Relaxed structures from a DFT study of the aqueous oxidation of the Ge-Si bond of Ge(OH)-Si at a corner of a ten-atom cage cut from silicon and capped with H, as on a (111) face, with Si elsewhere (a cluster model of SiGe) by HO2⁻; 3 further explicit waters, multistep oxidation

They can include metastable forms and fragments. Learned potentials proposed many of the starting structures.

The reactants' complex (1 Ge, 23 H, 6 O and 9 Si atoms, charge -1, singlet), relaxed in B3LYP-D4 in a continuum of water:
39
pbc="F F F"
O -1.67 -0.05 -1.924
Ge -0.689 -0.163 -0.431
Si -1.59 1.263 1.289
Si -0.296 1.064 3.238
Si -0.323 -1.163 3.981
Si 0.579 -2.587 2.348
Si 2.788 -1.93 1.904
Si 2.844 0.285 1.132
Si 1.92 1.686 2.773
Si 1.601 0.466 -0.852
Si -0.7 -2.431 0.385
O -1.136 3.058 -2.345
O -2.337 2.299 -2.621
O -3.803 -1.585 -1.959
O -0.336 -0.457 -4.104
O 0.442 2.122 -4.349
H 0.389 -1.066 -3.9
H -1.603 2.683 0.84
H -2.998 0.87 1.58
H -0.84 1.947 4.311
H -1.721 -1.573 4.291
H 0.47 -1.278 5.238
H 0.574 -3.989 2.86
H 3.603 -2.049 3.146
H 3.388 -2.835 0.882
H 4.262 0.685 0.889
H 2.733 1.599 4.018
H 1.959 3.101 2.307
H 2.19 -0.425 -1.891
H 1.68 1.863 -1.361
H -0.142 -3.345 -0.652
H -2.096 -2.87 0.665
H -2.082 1.345 -2.303
H -4.291 -1.323 -2.753
H -2.988 -0.99 -1.95
H 0.229 1.151 -4.291
H -0.853 -0.351 -3.229
H 1.371 2.191 -4.081
H -0.528 2.779 -3.082

The products' complex (1 Ge, 23 H, 6 O and 9 Si atoms, charge -1, singlet), relaxed in B3LYP-D4 in a continuum of water:
39
pbc="F F F"
O 0.857 -1.322 2.396
Ge 0.019 -0.541 1.066
Si -1.494 -1.965 -0.15
Si -2.457 -0.723 -1.892
Si -3.618 1.079 -0.933
Si -2.128 2.633 0.005
Si -0.803 3.484 -1.732
Si 0.505 1.78 -2.671
Si -0.861 0.031 -3.446
Si 2.003 0.954 -1.057
Si -0.838 1.634 1.695
O 1.324 -0.301 -0.243
O 1.409 -3.828 1.87
O 3.539 -1.116 2.171
O 1.032 0.057 4.637
O 2.733 -2.747 -0.359
H 0.965 -0.46 3.775
H -2.568 -2.462 0.754
H -0.74 -3.136 -0.674
H -3.429 -1.587 -2.626
H -4.434 1.768 -1.973
H -4.552 0.565 0.108
H -2.911 3.751 0.61
H -1.698 4.086 -2.76
H 0.085 4.563 -1.216
H 1.268 2.336 -3.828
H -0.01 -1.117 -3.87
H -1.6 0.503 -4.653
H 3.238 0.452 -1.716
H 2.392 2.044 -0.118
H 0.282 2.524 2.106
H -1.71 1.404 2.879
H 1.142 -2.881 2.111
H 2.547 -1.148 2.273
H 3.682 -1.609 1.346
H 1.726 0.712 4.476
H 0.579 -4.284 1.668
H 2.245 -1.898 -0.397
H 2.281 -3.234 0.368

An intermediate (1 Ge, 23 H, 6 O and 9 Si atoms, charge -1, singlet), relaxed in B3LYP-D4 in a continuum of water:
39
pbc="F F F"
O 1.952 -0.118 -1.749
Ge 0.644 -0.102 -0.395
Si -0.571 1.963 -0.621
Si -1.935 2.258 1.263
Si -0.576 2.357 3.175
Si 0.577 0.333 3.467
Si -0.948 -1.447 3.52
Si -2.049 -1.566 1.448
Si -3.35 0.392 1.405
Si -0.722 -2.07 -0.64
Si 1.968 0.004 1.61
O 0.003 -2.486 -2.303
O 1.442 -2.717 -2.281
O 4.595 0.148 -1.217
O -0.618 -0.929 -4.394
O 1.098 1.133 -4.025
H 1.669 0.398 -2.546
H 0.401 3.083 -0.766
H -1.398 1.928 -1.86
H -2.699 3.535 1.135
H 0.388 3.488 3.066
H -1.429 2.617 4.37
H 1.402 0.409 4.71
H -1.861 -1.258 4.688
H -0.175 -2.696 3.794
H -3.065 -2.662 1.636
H -4.24 0.566 2.592
H -4.245 0.414 0.209
H -0.21 -3.326 -0.015
H -2.012 -2.058 -1.402
H 2.943 1.122 1.471
H 2.75 -1.255 1.76
H 1.793 -1.79 -2.191
H 3.624 0.079 -1.404
H 4.666 0.858 -0.562
H -0.443 -1.445 -5.195
H -0.381 -1.532 -3.635
H 0.43 0.428 -4.229
H 0.582 1.942 -3.888
